1. Cu3TaTe2S2 [#35]: r²SCAN+rVV10 formation enthalpy -0.49 eV per atom
2. Ba3Sn4Bi [#36]: r²SCAN+rVV10 formation enthalpy -0.75 eV per atom
3. TmCuTe2 [#166]: r²SCAN formation enthalpy -0.87 eV per atom
4. Hg4CdSe5 [#119]: r²SCAN formation enthalpy -0.35 eV per atom
5. LiZn2GaSe4 [#121]: r²SCAN formation enthalpy -0.95 eV per atom
6. SrIrGe3 [#107]: r²SCAN formation enthalpy -0.58 eV per atom
7. BaLaCuSe3 [#62]: r²SCAN formation enthalpy -1.88 eV per atom
8. YZnAsO [#129]: r²SCAN formation enthalpy -2.04 eV per atom